formula  case  functional  remark  A_iso(75As) of the atom with the highest spin population, q = -1 [MHz]
As-on-Ga substitution close to the HfO₂/GaAs(110) heterointerface  7.1 Å into the GaAs from interface 2, the lower (110) face of GaAs against HfO2, at a site bonded to 4 As  HSE06 hybrid DFT  one site in one model; this method missed its lab check  1259.1